a free-standing (010) slab of antipolar orthorhombic (Pbca) ZrO2 with 6 cation layers (hkl in the 10.1 × 5.3 × 5.1 Å cell setting, NH-for-O substitution at 2 per 51 Å² on each face) was studied in r2SCAN+rVV10 (remark: not checked against measurements; the bare film is only metastable), where its formation energy per NH replacing one O of the pristine slab, using NH3 and producing H2O (negative if favorable) equals 0.935 eV. A strontium–copper defect pair (Sr_Hf–Cu_i) in monoclinic hafnia (charge 0, spin 1/2, about C1 symmetry, nucleus: Cu with 4 O at 1.90 to 1.93 Å and 2 Hf at 2.55 Å, part of the defect and with the most spin) was studied in HSE (remark: transition-metal guests' couplings missed their lab check; much of the isotropic part may be the PAW potential's error; the orbital term is left out, and may be large), where its ⁶³Cu isotropic hyperfine constant equals -378 MHz. Within HSE, nitrogen at the oxygen position (NO) in bixbyite yttria (M_tot = 1 μ_B at q = 0, M_tot = 0 μ_B at q = -1) (remark: such barriers missed their lab check, and real ones can be far lower) is found to have a classical barrier to electron trapping by the defect in charge state 0, from configuration-coordinate curves of 1.08 eV and a Marcus barrier for electron capture in charge state 0 of 1.06 eV. the first intermediate in the aqueous cleavage of the Si-Ge bond of SiH-Ge at a corner of a ten-atom cage cut from silicon and capped with H, as on a (111) face, with Si elsewhere (a cluster model of SiGe) by F⁻ (3 further explicit waters, etchant at 1 mol/L, associative path; at this point: adduct) was studied in B3LYP-D4/C-PCM, where its Si–Ge distance to the leaving group equals 2.576 angstrom, its length of the new Si-F bond equals 1.884 angstrom and its entering group–reaction centre–leaving group bond angle equals 176 degrees.